{"formula": "(11-20) TiZrN2 surface", "sg": "#166", "case": "4.7 Å film", "xc": "DFT-PBE", "vacuum work function [eV]": 3.02}
{"formula": "(101) NiCoSi4 surface", "sg": "#123", "case": "12.3 Å film", "xc": "DFT-PBEsol", "mean density of states in a window of roughly ±0.2 eV centred on E_F [states/eV per atom]": 0.256}
{"formula": "RhF3", "sg": "R-3c", "case": "neutral Rh vacancy, 32-atom cell, Rh-rich", "xc": "MACE-MPA-0 (machine-learned potential)", "formation enthalpy [eV]": 3.27}
{"formula": "(100) Ga2Zr3 surface", "sg": "#127", "case": "10.9 Å film", "xc": "DFT-r2SCAN", "vacuum work function [eV]": 3.74}